Calculated properties

DFT-PBEsol run on Sc2GeTe [R-3m], As substituting for Te, 1 in 7 finished: DOS near E_F (about ±0.4 eV) = 0.316 states/eV per atom
DFT-PBEsol run on Hf3Zr3NbN8 [R-3m], W substituting for Zr, 1 in 6 finished: DOS near E_F (about ±0.4 eV) = 0.291 states/eV per atom
r²SCAN+rVV10+SOC run on tetragonal Y₂PdGa₇ [P4̄m2] finished: DOS near E_F (about ±0.4 eV) = 0.278 states/eV per atom
r²SCAN+rVV10 run on Hf3Zr3MnSn2 [P-62m] finished: DOS near E_F (about ±0.4 eV) = 0.919 states/eV per atom